DFT results

Crystal; Symmetry; Case; Method; Remark; Result
RhCu₄Zn₅(1 0 1); No. 123; 5.8 Å film; HSEsol; -; computed energy band gap 0.00 eV
RbAgS₃(0 0 1); No. 15; 14.0 Å film; HISS; -; computed smallest direct gap 3.049 eV
Y₆Bi₃TeSe₂(0 1 0); No. 12; 6.4 Å film; r²SCAN; -; workfunction 3.23 eV
Na₂CaP₂O₇; No. 2; neutral phosphorus vacancy (site 1 of 2), 48-atom cell, from the pure elements; r²SCAN; doubtful: it includes the strain energy of another functional's geometry; formation enthalpy 15.59 eV
Co₂Pd₃Ni(112̄0); No. 156; 5.3 Å film; HSE; -; "mean density of states in a window of roughly ±0.2 eV centred on E_F 0.247 states/eV per atom; spin polarisation near the Fermi level 7.12 %; maximum spin magnetic moment on a single atom 2.259 μ_B"
TaAlSi; P3212; (0001) surface, 9.0 Å film; r²SCAN; -; mean density of states in a window of roughly ±0.2 eV centred on E_F 0.562 states/eV per atom
Co₄PtNi₁₅; No. 123; -; rVV10; -; "mean density of states in a window of roughly ±0.4 eV centred on E_F 1.399 states/eV per atom; spin polarisation near the Fermi level -65.71 %; maximum spin magnetic moment on a single atom 1.692 μ_B"
MgLa₂N₂; No. 139; cadmium dopant on a magnesium site, 1 in 5; HSE; -; mean density of states in a window of roughly ±0.4 eV centred on E_F 0.249 states/eV per atom
A15 Nb3Al; Pm-3n; Pd substituting for Al, 1 in 16; r2SCAN+rVV10; -; mean density of states in a window of roughly ±0.4 eV centred on E_F 1.136 states/eV per atom
ordered CdS₀.₆Se₀.₄; No. 71; neutral sulfur vacancy (site 1 of 2), 30-atom cell, from the pure elements; PET-OMat-S+D3(BJ) (machine-learned potential); -; formation enthalpy 2.62 eV
Cu₂CdIn₂Se₅; No. 8; -; r²SCAN; -; minimum atomic pair distance r_min 2.408 angstrom
Cu₂CrGaO₄; No. 12; lead dopant on a copper site, 1 in 8; r²SCAN; doubtful; "total magnetization of the cell 0.000 μ_B; maximum spin magnetic moment on a single atom 2.545 μ_B"
Be8Se7O; P3m1; -; DD-RSH-CAM; -; "optical absorption threshold at 10 per micron 5.481 eV; power reflection coefficient at 589 nm 16.66 %; refractive index n (λ = 589 nm) 2.380; 589 nm extinction coefficient 0.000; refractive index n (λ = 193 nm) 3.799; 193 nm extinction coefficient 0.776"
Sc₂Mn₃Zn₂Cd₂; No. 42; -; r2SCAN+rVV10; -; "mean density of states in a window of roughly ±0.4 eV centred on E_F 0.617 states/eV per atom; mixing energy relative to Sc₂Mn₃Zn₄ and Sc₂Mn₃Cd₄ in the Fmmm structure 111.0 meV/atom"
Ti₄InGeN₂(112̄0); No. 187; 6.0 Å film; r²SCAN; -; specific surface energy 1.89 J m-2
Cu2CdSiS4; Pmn21; Nb substituting for Cd, 1 in 4; HSE; -; energy of substitution 1.69 eV